DFT results

An ordered monolayer of the carboxylic acid C12H24O3 (R-COOH → RCOO* + ½ H2, R = 11-hydroxyundecyl) on pristine RuAl(110) (3.99 molecules per square nanometre, with 1 in the computational cell) was studied in rev-vdW-DF2 (remark: this kind of calculation missed its lab check; r2SCAN+rVV10's magnetism here may be an artefact; such tilts were far too large), where its tilt of the tails from the surface normal equals 47 degrees. Within rev-vdW-DF2, an ordered monolayer of the thiol C11H25NS (R-SH → RS* + ½ H2, R = 11-aminoundecyl) on bare Mo(110) surface (3.58 molecules per square nanometre, with 1 in the computational cell) (remark: this kind of calculation missed its lab check; such tilts were far too large) is found to have a tilt of the tails from the surface normal of 50 degrees. An ordered monolayer of the alcohol C10H5F17O (R-OH → RO* + H*, R = 1H,1H,2H,2H-perfluorodecyl, H* on a surface anion) on pristine MgO(100) (2.84 molecules per square nanometre, with 1 in the computational cell) was studied in rev-vdW-DF2 (remark: this kind of calculation missed its lab check; such tilts were far too large; protons moved, so the layer isn't quite the equation's product), where its tilt of the tails from the surface normal equals 39 degrees. An ordered monolayer of the alcohol C10H5F17O (R-OH → RO* + ½ H2, R = 1H,1H,2H,2H-perfluorodecyl) on bare Rh(111) surface (2.68 molecules per square nanometre, with 1 in the computational cell) was studied in rev-vdW-DF2 (remark: this kind of calculation missed its lab check; such tilts were far too large), where its tilt of the tails from the surface normal equals 50 degrees. Within rev-vdW-DF2, an ordered monolayer of the amine C10H6F17N (R-NH2 → RNH2*, R = 1H,1H,2H,2H-perfluorodecyl) on bare Pt(111) surface (3.75 molecules per square nanometre, with 1 in the computational cell) (remark: this kind of calculation missed its lab check; such tilts were far too large) is found to have a tilt of the tails from the surface normal of 29 degrees.